DFT results

r2SCAN+U shifted to the HSE06 gap run on CaCoF7Sr in Pnma finished: refractive index at 589 nm (along a) = 1.54, refractive index at 589 nm (along b) = 1.49, refractive index at 589 nm (along c) = 1.53
r2SCAN+rVV10 run on Ag2Se4Sn3 in C2/m, 119Sn Mössbauer spectrum finished: mean isomer shift against CaSnO3 or SnO2 = 3.66 mm/s
r²SCAN run on BaH6Ni in R-3m finished: distance to the next valence band = 0.15 eV
r2SCAN+rVV10 run on C24H20O4PRe in I-4 finished: calculated least direct gap slope with log volume = 0.15 eV, hydrostatic bulk modulus = 13.4 GPa
r²SCAN run on Nb3WZr2 in R-3m finished: colour CIELAB (L*) = 83, colour CIELAB (a*) = -1, colour CIELAB (b*) = -1, colour CIELAB (C*) = 1
r²SCAN run on Ga2NiY3 in Pnma finished: net magnetic moment = 0.06 μB per atom
r²SCAN run on AcOS2Sb in P4/nmm finished: r2SCAN gap without the coupling = 0.45 eV
r²SCAN run on BF5Mg in C2/c finished: distance to the next valence band = 0.00 eV
r²SCAN run on Al5CuTi6 in Cmmm (remark: metallic, and in good metals electrons carry most of the heat) finished: bulk over shear modulus = 1.57, longitudinal sound speed = 7.15 km/s, transverse sound speed = 4.20 km/s, mean sound speed = 4.66 km/s, Debye temperature = 551 K, minimum lattice thermal conductivity = 1.4 W/(m K)
r2SCAN+rVV10 run on Cl6PbRb2Sn in P21/c finished: formation energy = -1.72 eV per atom
HSE run on K4PbPu3O12 in Im-3m finished: calculated band gap = 2.00 eV
r²SCAN run on FeNb2Pt in P4/mmm finished: colour CIELAB (L*) = 81, colour CIELAB (a*) = 1, colour CIELAB (b*) = 1, colour CIELAB (C*) = 1